Calculated properties

Compound; Space group; System; Functional; Result
ordered Ca0.5Sr0.5SnO3; P4/mmm; P = 6 GPa; PW91; volume 13.0 Å³/atom
InBNP; R3m; -; DFT (PBE); ΔE_f -0.15 eV per atom